compound & case & functional & remark & net growth per cycle (GPC) of Rh at 200 °C [atoms/nm²] \\
\hline
Rh thermal ALD on Rh(111) with RhH(PF$_{3}$)$_{4}$ as the precursor and HCOOH as the co-reactant & doses: 10 Pa for 2 s then 100 Pa for 10 s, with 5 s purges & a mean-field microkinetic model on optB88-vdW//rev-vdW-DF2 (worse than guessing on published processes) & this model missed its lab check; self-limited growth, with solid Rh2P favoured; the precursor alone deposits more if its residues can form a compound; not yet steady; growth that counts as self-limited may still rise with the dose & 12 \\